DFT results

Compound & Symmetry & Method & Remark & Energy of formation [eV/atom] & lab value \\
\hline
Zn$_{4}$Ag$_{3}$ & No. 139 & HSE06 & - & -0.04 & - \\
TiNb$_{3}$C$_{2}$N$_{2}$ & No. 139 & HSE06 & doubtful: it includes the strain energy of another functional's geometry & -1.04 & - \\
BP & No. 187 & GGA-PBEsol & - & 0.78 & BP (phase not stated): formation enthalpy = -27.6 kcal/mol (298 K, crystalline, fluorine bomb calorimetry) \\
NbNi$_{2}$Mg & No. 123 & OFR2 & - & -0.13 & - \\
MgCd4Te2S3 & Cm & PET-OMat-S (machine-learned potential) & - & -0.67 & - \\
Cu$_{4}$Cd$_{2}$SiGeS$_{8}$ & No. 6 & GGA-PBEsol & - & -0.50 & - \\
In$_{2}$GaNAs$_{2}$ & No. 156 & N12 & - & 0.02 & - \\
Cd$_{6}$Si$_{2}$N & No. 225 & BLYP & doubtful: it includes the strain energy of another functional's geometry & 0.48 & - \\
In$_{4}$AlGaP$_{4}$Sb$_{2}$ & No. 1 & GGA-PBEsol & - & -0.19 & - \\
AlVGe & No. 129 & SevenNet-l3i5 (machine-learned potential) & - & -0.35 & - \\
CaZn2WO6 & R3 & vdW-DF2 & - & -2.40 & - \\
YCu$_{4}$Ga & No. 65 & HSE06 & doubtful: it includes the strain energy of another functional's geometry & -0.32 & - \\
Pt$_{2}$SeS$_{3}$ & No. 164 & optB88-vdW & doubtful: it includes the strain energy of another functional's geometry & -0.46 & - \\
Ta$_{2}$Si & No. 140 & optB86b-vdW & doubtful: it includes the strain energy of another functional's geometry & -0.53 & formation enthalpy = -29.3 kcal/mol (298 K) \\
Ag$_{4}$CuAu$_{3}$Bi$_{4}$ & No. 121 & r²SCAN & - & 0.08 & - \\
Pb2Zn2STe3 & Pm & PET-OMat-S (machine-learned potential) & - & -0.40 & - \\
Pb$_{4}$Zn$_{2}$Se$_{3}$Te$_{3}$ & No. 8 & GGA-PBEsol & - & -0.36 & - \\
Ga2Al2P3As & R3m & AM05 & doubtful: it includes the strain energy of another functional's geometry & -0.43 & - \\
Ti$_{5}$MoAu$_{2}$ & No. 115 & r²SCAN & - & -0.35 & - \\
ZrZnSn & No. 194 & LAK & - & -0.18 & - \\
MgGa$_{2}$Zn$_{2}$ & No. 139 & GGA-PBEsol & - & -0.05 & - \\
ScHfRuCu & No. 216 & SOGGA & - & -0.40 & - \\
Zr2Ti2PdPt3Si4 & Fmm2 & PET-OMat-S (machine-learned potential) & - & -0.90 & - \\
CsAgS & No. 194 & r²SCAN+D3(BJ) & doubtful: it includes the strain energy of another functional's geometry & -0.82 & - \\